crystal	system	functional	remark	IR band intensity per simulation cell (electric field along the surface normal) [km/mol]
(101) surface of α-cristobalite SiO2 with 4.9 Q³ silanols/nm²	band of the torsion of CH3 bonded to C (one mode per cell) at the reacting site after the step O-H* + Mo(NtBu)2(NMe2)2 → O-Mo(NtBu)2(NMe2)* + HNMe2, 1.6 nm² cell	rev-vdW-DF2	not checked against measurements; the product may have lower forms	0.0